{"formula": "(10-12) HoAgSeS surface", "sg": "P3m1, no. 156", "xc": "r2SCAN+rVV10", "remark": "4f levels left out", "electron affinity (semilocal DFT) [eV]": 3.30, "IE (semilocal DFT) [eV]": 5.53}
{"formula": "Bi2Te3 (bismuth(III) telluride)", "sg": "Pnma, no. 62", "case": "(100)-oriented surface", "expt.": "Bi2Te3 (R-3m): electron affinity = 5.2 eV, ionisation energy = 5.3 eV (photoemission threshold)", "xc": "r2SCAN+rVV10", "electron affinity (semilocal DFT) [eV]": 4.18, "IE (semilocal DFT) [eV]": 4.71}
{"formula": "CaGa2S4 (calcium thiogallate)", "sg": "Cccm, no. 66", "case": "(011)-oriented surface", "xc": "r2SCAN+rVV10", "electron affinity (semilocal DFT) [eV]": 3.75, "IE (semilocal DFT) [eV]": 6.77}
{"formula": "(100) orthorhombic zinc silicon nitride surface", "xc": "r2SCAN", "electron affinity (semilocal DFT) [eV]": 2.55, "IE (semilocal DFT) [eV]": 6.39}
{"formula": "(111) Ba2LaNbO6 surface", "sg": "C2/m, no. 12", "xc": "r2SCAN+rVV10", "electron affinity (semilocal DFT) [eV]": 2.01, "IE (semilocal DFT) [eV]": 5.61}
{"formula": "(001) inverse spinel nickel aluminum oxide surface", "sg": "Imma, no. 74", "xc": "r2SCAN+U+rVV10", "remark": "about 3.0 eV less on a face of like energy", "electron affinity (semilocal DFT) [eV]": 4.72, "IE (semilocal DFT) [eV]": 8.76}
{"formula": "(100) Mn2Ti3O8 surface", "sg": "C2/m, no. 12", "xc": "r2SCAN+U+rVV10", "remark": "about 1.2 eV more on a face of like energy", "electron affinity (semilocal DFT) [eV]": 2.81, "IE (semilocal DFT) [eV]": 4.98}
{"formula": "MgCN2 (magnesium cyanamide)", "sg": "R-3m, no. 166", "case": "(01-12)-oriented surface", "xc": "r2SCAN+rVV10", "electron affinity (semilocal DFT) [eV]": 1.38, "IE (semilocal DFT) [eV]": 5.62}
{"formula": "(110) chalcopyrite BeSnAs2 surface", "sg": "I-42d, no. 122", "xc": "r2SCAN+rVV10", "electron affinity (semilocal DFT) [eV]": 4.18, "IE (semilocal DFT) [eV]": 5.07}
{"formula": "(102) Ag2ZnGeTe4 surface", "sg": "I-4, no. 82", "xc": "r2SCAN+rVV10", "remark": "a learned potential puts a cut that couldn't be used 0.06 J/m² lower", "electron affinity (semilocal DFT) [eV]": 4.70, "IE (semilocal DFT) [eV]": 5.13}
{"formula": "(0001) manganese metagermanate ilmenite surface", "xc": "r2SCAN+U+rVV10", "electron affinity (semilocal DFT) [eV]": 1.88, "IE (semilocal DFT) [eV]": 4.44}
{"formula": "(110) Cs2RbSbCl6 surface", "sg": "Fm-3m, no. 225", "xc": "r2SCAN+rVV10", "remark": "the crystal distorts in a learned potential", "electron affinity (semilocal DFT) [eV]": 1.97, "IE (semilocal DFT) [eV]": 5.58}
{"formula": "Ag3AsTe2S2", "sg": "C2", "case": "(101) surface", "xc": "r2SCAN+rVV10", "electron affinity (semilocal DFT) [eV]": 4.70, "IE (semilocal DFT) [eV]": 5.33}
{"formula": "(10-11) BaMg2Sb2 surface", "sg": "P-3m1, no. 164", "xc": "r2SCAN+rVV10", "electron affinity (semilocal DFT) [eV]": 2.71, "IE (semilocal DFT) [eV]": 3.86}
{"formula": "CaZrV2O8", "sg": "I-4m2", "case": "(100) surface", "xc": "r2SCAN", "electron affinity (semilocal DFT) [eV]": 5.01, "IE (semilocal DFT) [eV]": 7.91}
{"formula": "(311) LaBi3Ti3O12 surface", "sg": "Pc, no. 7", "xc": "r2SCAN+rVV10", "remark": "from the mean of two faces 0.5 eV apart; a learned potential puts a cut that couldn't be used 0.12 J/m² lower", "electron affinity (semilocal DFT) [eV]": 4.00, "IE (semilocal DFT) [eV]": 6.83}